DFT results

Within DFT (PBEsol), the rhenium iron silicide ReFe2Si3 (Cmmm, #65) is found to have a mass density of 7.529 g/cm³, an average nearest-neighbour interatomic distance of 2.393 Å, a length of lattice vector a of 4.868 Å, a length of lattice vector b of 8.967 Å, a length of lattice vector c of 3.862 Å and a ⟨dNN⟩ (Re site, 10-fold coordination) of 2.509 Å.
Within DFT (PBEsol), intermetallic TiRhCoGa (F-43m, #216) is found to have a mass density of 8.930 g/cm³, an average nearest-neighbour interatomic distance of 2.565 Å, a length of lattice vector a of 5.923 Å and a ⟨dNN⟩ (Ga site, 8-fold coordination) of 2.565 Å.